| formula | case | functional | remark | result |
|---|---|---|---|---|
| Si(110):H | reaction Ge2H6(g) + H* → GeH3* + GeH4(g) (exchange with a surface group; the molecule's Ge atom gives one of its own H atoms to the leaving group, and takes the surface's) at a surface Si atom, periodic surface cell, 1.25 nm² | RPBE//r2SCAN+rVV10 | not checked against measurements; a lower path may exist | activation barrier (from the adsorbed state) 1.40 eV; transition-state energy (relative to the separated reactants) 1.55 eV; reverse barrier (from the adsorbed products) 1.24 eV; overall barrier (largest rise from any state to a later one, desorption included) 1.71 eV |
| (101)-oriented α-cristobalite SiO₂ with 4.9 single surface silanol groups per square nanometer | etch step (*O)3SiF + H2(g) → (*O)2SiHF + *OH (H2 breaking the Si-O back bond), supercell cross-section 1.63 nm² | RPBE//r2SCAN+rVV10 | r2SCAN+rVV10 missed its lab check on barriers | activation barrier (from the adsorbed state) 2.56 eV; transition-state energy (relative to the separated reactants) 2.58 eV; reverse barrier 0.87 eV |
| amorphous Si3N4 with 4.3 NH2 and 4.3 NH per nm² | etch step (*N)3Si(NH2) + HF(g) + NH3(g) → (*N)2SiF(NH2) + *NH + NH3(g) (HF breaking the Si-N back bond, with NH3 as the proton's relay), at the Si that starts bonded to N at 1.72, N at 1.75, N at 1.77 and N at 1.77 Å, whose 1.77 Å bond breaks, 1.16 nm² cell | rev-vdW-DF2//r2SCAN+rVV10 | r2SCAN+rVV10 missed its lab check on barriers; its edge-sharing tetrahedra may be unusually reactive; one patch of a glass that a learned potential made; one site of one small amorphous model; the surface is metastable, as it has a lower form | activation barrier (from the adsorbed state) 1.92 eV; transition-state energy (relative to the separated reactants) 0.58 eV; reverse barrier (from the adsorbed products) 1.98 eV |
| H-terminated Si₀.₅Ge₀.₅(100)-(2×1) with one H per dimer atom | etch step (*Ge)(*GeH)(*Si)Si(OH) + H2O(g) → (*Ge)(*Si)Si(OH)2 + *GeH2 (H2O breaking the Si-Ge dimer bond), central Si, starting bonds to O/Si/Ge/Ge = 1.66/2.36/2.40/2.46 Å, dissociation of the 2.46 Å bond, 1.22 nm² per cell | HSE06-D3(BJ)//r2SCAN+rVV10 with a ωB97M-V cluster correction | r2SCAN+rVV10 missed its lab check on barriers; one random arrangement of the alloy | activation barrier (from the adsorbed state) 1.20 eV; transition-state energy (relative to the separated reactants) 0.78 eV; reverse barrier 1.90 eV |